Computed values

formula & symmetry & functional & mean distance between the sulfur site and the 4 closest atoms [Å] \\
\hline
Al2S3 (aluminum sulfide) & No. 15 & DFT (r2SCAN) & 2.422 \\